Calculated properties

unsupported 12-cation-layer Hf<sub>0.5</sub>Zr<sub>0.5</sub>O<sub>2</sub> (100) slab cleaved from the tetragonal P42/nmc phase, pristine surface, alternating planes of hafnium and zirconium, indexed using lattice parameters 3.6, 3.6 and 5.2 Å | r2SCAN+rVV10 (remark: not checked against measurements) | magnitude of the difference between its faces' vacuum levels 0.01 eV
slab model of the cubic HfO<sub>2</sub> (100) surface (Fm-3m, free-standing, 6 cation layers), 2 H<sub>2</sub>O(ads) per side per cell, cell area 25 Å² | r2SCAN on r2SCAN+rVV10 geometries (remark: not checked against measurements; the film left that phase as it relaxed, and what it became depends on the search; sensitive to the arrangement of H) | magnitude of the difference between its faces' vacuum levels 1.24 eV